DFT results

DD-PBE0 on HSE06 geometries run on wurtzite gallium nitride in P63mc, Si_N defect, charge 0, spin 1/2, about C1 symmetry, nucleus: Ga with 3 N at 1.93 to 1.96 Å and 1 Si at 2.23 Å, 2.23 Å from the atom with the most spin finished: nuclear quadrupole coupling constant (NQCC) of gallium-69 = 12.0 MHz, site spin magnetisation (Voronoi-cell integration) = 0.037 electrons
RPBE//r2SCAN+rVV10 run on clean (100) surface of cubic TaN after uptake of 15.6 Cl atoms/nm², surface area of 0.77 nm² per cell (remark: a rebuilt layer, which a real surface needn't reach; r2SCAN+rVV10's magnetism here may be an artefact; the slab may be too thin; the starting surface has a lower form) finished: work function (WF) = 5.68 eV, Δφ vs. the unmodified surface = 2.74 eV
r2SCAN+rVV10 run on clean bixbyite-type In2O3(111), etch step F2(g) → F (on 1 In and 1 O) + F (on 2 In) (F2 breaking its F-F bond), simulation cell of 1.78 nm² (remark: charges from the smooth valence density) finished: net Bader charge on the atoms originating from the gas, with the products adsorbed = -1.07 e
ωB97M-V/SMD//B3LYP-D4 run on the second transition state in the aqueous cleavage of the Ga-O bond of Ga(OH)F(H2O)-OGa(OH)2(H2O) (a cluster model of Ga2O3) by HF2⁻, 3 further explicit waters, etchant at 1 mol/L, a path on which the metal first binds the new group; at this point: Ga-F forms finished: Wiberg bond order between the central Ga and the leaving O = 0.45, IAO partial charge of the central Ga = 1.38 e, IAO partial charge of the leaving oxygen atom = -0.84 e, Wiberg bond order of the Ga–F bond being formed = 0.14
rev-vdW-DF2//r2SCAN+rVV10 run on HfCl4 on an AlN(0001) slab with 75% as many F as top Al atoms, intact molecule, surface coverage 1.00 nm^-2 (remark: not checked against measurements; the slab has an unscreened polarization field; a bond of the surface opens) finished: adsorption energy, defined as E(adsorbate/surface) − E(surface) − E(free adsorbate) = -2.80 eV
r2SCAN+rVV10 run on α-cristobalite SiO2(101) surface with 4.9 single silanol groups/nm², reaction O-GaMe2* + O → O-GaMe(CH2)* + OH (hydrogen abstraction by a radical; following O-H* + GaMe3 → O-GaMe2* + CH4; the grafted Ga is bonded to one O and one OH of the surface), in-plane supercell area of 1.63 nm² (remark: not checked against measurements) finished: intrinsic activation energy (adsorbed state to transition state) = 0.12 eV, transition state energy E_TS referenced to the non-interacting reactants = -0.29 eV, ΔE‡_rev (adsorbed products → TS) = 0.24 eV, maximum rise in energy from any state to a later one on the full reaction and desorption profile = 0.33 eV
RPBE ΔSCF on r2SCAN+rVV10 geometries run on bare Ir(111), F atom (in F3S; bonded to S; one of 3 alike) of reacted SF6 (split into F3S (on Ir) and 3 × F (on Ir)), coverage 0.98 per nm² (remark: its lab check passed, but had no case like this; other products may be lower) finished: F 1s core-level binding energy (CLBE, Fermi-level reference, aligned to one measured peak) = 686.42 eV
ωB97M-V//ωB97X-D3(BJ) run on the gas-phase dissociative electron attachment e⁻ + Zr(vinyl)4 → Zr(vinyl)3 + C2H3⁻ (remark: not checked against measurements) finished: thermochemical threshold at 0 K = 2.54 eV
DFT (r2SCAN) run on ordered Sc0.125Al0.875N in Cm, Ta_Sc defect, chemically ordered alloy finished: Bader charge of the Ta atom in charge state +2 = 2.54 e, Bader charge of the Ta atom in charge state +1 = 2.20 e, Bader charge of the Ta atom in charge state 0 = 1.81 e, Bader charge of the Ta atom in charge state -1 = 1.37 e
rev-vdW-DF2//r2SCAN+rVV10 run on initially bare Pt(110), after adsorbing 9.2 Cl per nm², removal of one surface atom as PtCl(g), 0.87 nm² cell (remark: not checked against measurements; an upper bound) finished: removal energy of the most easily removed site found, with surface species providing any ligands = 4.93 eV
LDA on r2SCAN+rVV10 geometries run on polar orthorhombic Pca2₁ HfO2 with Al on an Hf site paired with a vacant O site at the 180° domain wall on (010), tetragonal distortion in phase across the boundary, polar layers not offset, net charge +1, pair at nonpolar parent coordinates (0, 0, 0) and (0.25, -0.25, 0.25), O site of coordination number 3, 53 Å² of boundary per pair (remark: not checked against measurements; the defect partly reverses its neighbours; the wall slides freely from some places; uncorrected for its images' field, which can attract the wall) finished: defect binding energy at the domain wall, where positive values favour binding = 0.377 eV
hybrid DFT (HSE06) run on Al–Gd co-doped polar o-phase HfO2 (Pca2_1) with Al on 3.12% and Gd on 3.12% of cation sites, compensated by vacancies on 1.56% of O sites, relaxed lattice parameters and positions (zero stress), one Hf30AlGdO63 SQS, no configurational averaging (remark: not checked against measurements) finished: average ion-clamped dielectric constant ε_∞ = 4.33
r2SCAN-D4//ωB97X-D3(BJ) run on reaction W(CO)2(PH3)(g) → W(CO)2(g) + PH3(g) (remark: not checked against measurements) finished: energy required to break the bond at T = 0 K = 2.03 eV
r2SCAN-D4//ωB97X-D3(BJ) run on reaction GeCl(NH2)2(g) → GeCl(NH2)(g) + NH2(g) (remark: not checked against measurements) finished: energy required to break the bond at T = 0 K = 1.46 eV
ωB97M-V//ωB97X-D3(BJ) run on gas-phase dissociative electron attachment e⁻ + MgCl(NMe2) → MgCl + NMe2⁻ (remark: not checked against measurements) finished: thermochemical threshold at 0 K = 2.41 eV
DFT (r2SCAN) run on TiSi2 in Fddd, P migration by the interstitial mechanism, at rest P takes a site of Si and pushes that atom out, with a the shortest axis and c the longest, at the highest saddle for diffusion along [100], P next to 5 Ti and 9 Si, host Si displaced off the lattice sites finished: P vibrational energy ħω (lowest of three modes, frozen host lattice) = 28 meV, P vibrational energy ħω (middle of three modes, frozen host lattice) = 31 meV, vibrational quantum hν of P in a rigid host (stiffest of three modes) = 39 meV
PBEsol ΔSCF on HSE06 geometries run on HfO2/SiO2 bilayer on (110) silicon, O atom (bonded to 2 Si at 1.62 to 1.64 Å with an angle of 140°; 3.3 Å from the defect's centre; 0.6 Å into the amorphous SiO2 from the Si/SiO2 interface at the channel's lower face) at a Si dangling bond (backed by three Si, a centre of the Pb family) (charge +1; 1.2 Å into the Si from the Si/SiO2 interface at the channel's lower face) in a stack (remark: atoms' shifts narrowly missed their lab check; one small model of the interface; a final state kept from drawing electrons into an empty level) finished: O 1s CLS vs. the average BE in the interior of the defect-free a-SiO2 layer atop the channel = -0.44 eV, initial-state part of the O 1s shift (relative to the mean line inside the amorphous SiO2 on the channel's upper face without the defect) = 0.35 eV, final-state (screening) part of the O 1s shift (relative to the mean line inside the amorphous SiO2 on the channel's upper face without the defect) = -0.79 eV
RPBE//rev-vdW-DF2 run on Ru(10-11): C2H2* → 2 CH* finished: activation energy from the adsorbed reactant = 0.41 eV, saddle-point energy with respect to the gaseous reactant = -2.20 eV
ωB97M-V//ωB97X-D3(BJ) run on gas-phase dissociation HfCl3(OPh)⁻ → HfCl3⁻ + OPh (remark: not checked against measurements) finished: D(0 K) = 4.18 eV
r2SCAN+rVV10 run on polar orthorhombic (Pca21) Hf0.5Zr0.5O2 with Ni on 6.25% of the cation sites and compensating vacancies on 3.12% of the O sites, stress-free, one quasi-random Hf15Zr15Ni2O62 cell, uniform polarization reversal with the polar and spacer layers swapping roles (remark: this method missed its lab check; real films switch at far lower fields) finished: E_c,int from the path's maximum slope, forward direction = 9.8 MV/cm, intrinsic E_c from the steepest slope of the path (backward) = 6.5 MV/cm
PBEsol+SOC + Landauer transport run on Si-terminated fluorite NiSi2(111) / C11b WSi2(110) junction, bottom-up layer order, 4:3 surface-cell ratio, up to 1.6% applied strain, close-packed rows parallel (remark: the same calculation in r2SCAN missed its lab check on sharp joins of pure metals; an idealized interface; sensitive to the cell, as the crystal has few channels) finished: area-normalized resistance = 6.03 fΩ m², avg. electron reflectance as seen from the bottom NiSi2 side = 83.9 %, mean backscattering probability for electrons from the upper WSi2 = 29.9 %, Landauer conductance divided by cross-sectional area = 0.09427 ×10¹⁵ S/m²
DFT (PBEsol) run on Σ11 (332)[1-10] symmetric tilt grain boundary in rock-salt TiN (remark: not checked against measurements) finished: grain boundary formation energy = 2.376 J/m2
r2SCAN+rVV10 run on (111)-oriented polar orthorhombic Hf0.5Zr0.5O2 (space group Pca2_1) between short-circuited (0001)-oriented ruthenium electrodes, 6 cation planes thick, ordered alloy, hcp Ru strained to fit the film, abrupt single-domain model, polarization counted from cubic fluorite, with 1/2 O added and 1/2 H added for each outermost cation at its top interface, polarized toward the top interface, at the interface that the polarization points away from (remark: not checked against measurements; the film became distorted at an interface) finished: surface density of contacts between the film's O and the electrode's Ru = 11.0 per nm², length of the shortest contact between oxygen in the film and ruthenium in the electrode = 1.97 Å, average O(film)–Ru(electrode) bond length = 2.17 Å, surface density of contacts between the film's Zr and the electrode's Ru = 17.7 per nm², length of the shortest contact between zirconium in the film and ruthenium in the electrode = 3.00 Å, average Zr(film)–Ru(electrode) bond length = 3.47 Å
HSE06 on r2SCAN+rVV10 geometries run on vacuum-separated ZrO2 (011) slab containing 8 cation layers and constructed from the monoclinic structure (space group P21/c), biaxially strained by -1.5%, no adsorbates (remark: not checked against measurements; the k-mesh can miss a band edge) finished: mean IE of the two faces = 7.79 eV, E_vac − E_CBM averaged over both faces = 2.47 eV, calculated band-gap energy (counting any surface states) = 5.3 eV
r2SCAN+rVV10 run on Ga/Ta co-substituted Pca2₁ Hf0.5Zr0.5O2 (Ga on 3.12% of cation sites, Ta on 3.12% of cation sites), zero stress, single Hf15Zr15GaTaO64 SQS cell, homogeneous polarization switching with polar and spacer layers interchanged (remark: this method missed its lab check; another path to the same state is lower; real films switch at far lower fields) finished: E_c,int from the path's maximum slope, forward direction = 13.6 MV/cm, intrinsic E_c from the steepest slope of the path (backward) = 14.0 MV/cm
r2SCAN-D4/SMD//B3LYP-D4 run on wet-etch step in which HF in water breaks the In-N bond of the InN cluster model In(OH)F(H2O)-NHIn(OH)2(H2O), 3 additional explicit water molecules, 1 M etchant, pathway in which the metal first binds the incoming group (remark: this method missed its lab check; the change with temperature is unreliable; the metal has fewer neighbors than in many solids, so may react far more easily than its film; the metal may hold too few waters; ωB97M-V's barriers on metals are below measured ones; forms with a further bridge, which can be much lower, were left out) finished: log10 k (Eyring, per bond, k in s⁻¹, 80 °C, 1 M etchant) = 5.1
DFT (r2SCAN) run on NiSi2 (nickel disilicide) in Fm-3m, Ni on Si's site paired with one Si vacancy (remark: this method missed its lab check on diffusion in compounds; which defect holds an off-stoichiometry is unsure) finished: effective energy of formation of the defect at 300 °C, stoichiometric crystal = 2.11 eV
DFT (PBEsol) run on zinc-blende ZnS, O_i defect, minimum-energy geometry along the jump path (remark: not checked against measurements) finished: isotropic elastic dipole in charge state -2 with the Fermi level at the VBM (positive for lattice expansion) = 4.7 eV
transition-state theory on RPBE with r2SCAN+rVV10's prefactor run on lone Ir atom adsorbed on Cu(110) with both in-plane lattice constants expanded by 3% (remark: not checked against measurements; the adatom is metastable, as it's lower once it enters or rearranges the surface; the prefactor is assumed, and may be tenfold off) finished: adatom-surface atom exchange rate per path at 25 °C = 2.3e+07 s⁻¹, adatom-surface atom exchange rate per path at 100 °C = 2.2e+08 s⁻¹, adatom-surface atom exchange rate per path at 250 °C = 3e+09 s⁻¹, adatom-surface atom exchange rate per path at 400 °C = 1.3e+10 s⁻¹
transition-state theory on rev-vdW-DF2//r2SCAN+rVV10 (no better than guessing on published processes) run on clean W(110) vs. a-Si3N4 bearing 4.3 NH2/nm² and 4.3 NH/nm², initial uptake of tetrakis(dimethylamido)hafnium after the inhibitor trichloro(propyl)silane (100 Pa; a full layer wherever it stays), precursor partial pressure 10 Pa (remark: this method missed its lab check on sticking probabilities; first steps on ideal surfaces, not a film's selectivity; one patch of a glass that a learned potential made; the limits are for a further step that takes 1 s or no time; the slab has a lower form; this approach missed its lab check on selectivity; uptake on Si3N4 is rough; uptake on W(110) is rough) finished: lower bound on the orders of magnitude by which uptake is faster on W(110) than on Si3N4 at 150 °C = 30.9, lower bound on the orders of magnitude by which uptake is faster on W(110) than on Si3N4 at 250 °C = 22.5, upper limit of log10 of the uptake rate on W(110) over that on Si3N4 at 150 °C = 32.7, upper limit of log10 of the uptake rate on W(110) over that on Si3N4 at 250 °C = 26.5
DFT (r2SCAN) run on polar orthorhombic (Pca21) Hf0.5Zr0.5O2, (011) film at +3% biaxial strain, one quasi-random Hf16Zr16O64 cell, single domain, axis 1 the long one and 3 along the polarization as counted from fluorite (remark: not checked against measurements) finished: piezoelectric stress constant e33 = -2.47 C/m², piezoelectric stress constant e31 = -5.28 C/m², piezoelectric stress constant e32 = -2.73 C/m², piezoelectric stress constant e15 = -0.89 C/m², piezoelectric stress constant e24 = 0.45 C/m²
harmonic transition-state theory on r2SCAN+rVV10//rev-vdW-DF2 run on bond-breaking step that turns adsorbed AlH(CH3)Cl into adsorbed Al(CH3)Cl plus hydrogen adatom on Al/Ir-terminated IrAl(110) (remark: the same calculation in rev-vdW-DF2 missed its lab check on barriers; a bond is so stretched that an adsorbate may be little more than its pieces; no saddle was found on the path) finished: log10(k_f/s⁻¹) at 200 °C = 11.3, log10(k_f/s⁻¹) at 300 °C = 11.7, log10(k_f/s⁻¹) at 400 °C = 12.0